| compound | space group | theory | lowest optical phonon at the zone centre (negative if imaginary) [cm⁻¹] |
|---|---|---|---|
| Ag3Fe | Fm-3m | EAM (force field) | 131.4 |
| ZrTaHf₂N₄ | R-3m | PET-OMAD-S (machine-learned potential) | 90.69 |
| Mg6CuS7 | R-3m | MACE-MPA-0 (machine-learned potential) | 23.11 |
| In₃Pb | Cmmm | DFT (PBEsol) | 27.81 |